{"compound": "Hf₃Ni₃Sb₄", "space_group": "I4̄3d", "system": "(110) face, spin-restricted", "method": "r2SCAN+rVV10", "surface energy γ [J/m^2]": 1.60}
{"compound": "Y₂GeO₅", "space_group": "C2/c", "system": "(111̄) face", "method": "DFT-r2SCAN", "surface energy γ [J/m^2]": 1.19}
{"compound": "La12Ag3CuGe4S28", "space_group": "P3", "system": "(10-10) surface", "method": "DFT-r2SCAN", "surface energy γ [J/m^2]": 0.65}
{"compound": "LiIrGa", "space_group": "P6₃/mmc", "system": "(112̄0) face", "method": "DFT-r2SCAN", "surface energy γ [J/m^2]": 1.31}